Computed values

Compound; Space group; Case; Theory; Ionization potential [eV]; measured
HgSe; Pmmn; (100) surface, 4.3 Å film; r2SCAN; 5.71; HgSe (F-43m): ionisation energy 5.8 eV (photoelectric threshold)
Tl2Se3; C2/c; (010) surface, 9.4 Å film; PBEsol; 4.64; -
cesium telluride (Cs2Te3); Immm, #71; (100) surface, slab thickness = 4.4 Å; HSEsol; 3.94; -
LiAgC2; P-6m2; (11-20) surface, 7.5 Å film; LDA; 7.00; -
rubidium copper vanadium sulfide (Rb2CuVS4); Fddd, #70; (010) surface, slab thickness = 13.2 Å; r2SCAN; 4.39; -
cadmium gallium bismuth sulfide (CdGa4Bi4S); R3m, #160; (010) surface, slab thickness = 8.9 Å; PBEsol; 4.35; -
cesium cadmium indium phosphide (CsCdInP2); C2/m, #12; (100) surface, slab thickness = 20.5 Å; r2SCAN; 3.69; -
ordered Rb0.5Li0.5Br; Immm, #71; (001) surface, slab thickness = 7.7 Å; PBEsol+D3(BJ); 6.14; -
ordered Mg0.5Hg0.5Te; I-42d, #122; (110) surface, slab thickness = 11.4 Å; N12; 5.08; -
scandium zirconium oxide (Sc2Zr2O7); C2/m, #12; (110) surface, slab thickness = 10.6 Å; r2SCAN; 7.09; -
silver gold chloride (AgAuCl4); C2/c, #15; isolated sheet, 1-layer slab; HISS+SOC; 8.40; -
cadmium tin selenide (CdSn3Se4); R-3m, #166; (10-10) surface, slab thickness = 4.8 Å; r2SCAN; 4.65; -